Simulation summary

[DFT-LDA] Zr4BN2 in Cmcm, F substituting for N, 1 in 12 (remark: doubtful: it includes the strain energy of another functional's geometry): substitutional energy = 0.6 eV
[BEEF-vdW] Ta4Ir in I4/m, (100) surface plane, 3.6 Å thick layer (remark: doubtful): density of electronic states g(E) within roughly 0.2 eV on either side of the Fermi level = 0.959 states/eV per atom
[HSE06 hybrid DFT] Sc2ZnGa, thin (110)-oriented layer, thickness ~9 Å, Al replacing the outermost Ga atoms: computed E_gap = 0.0 eV
[PBEsol+DMFT] HfZr3N2 in Cmmm, molybdenum atom occupying a hafnium lattice site, 1/4 substitution: largest persistent d-electron local moment in the paramagnet = 0.121 μ_B, maximum equal-time d-shell moment = 1.800 μ_B